DFT results

r²SCAN+rVV10 run on tetragonal NbIr (101)/tetragonal LaOCl (001) interface (remark: this method failed a lab check: work of separation) finished: W_sep = 0.646 J m-2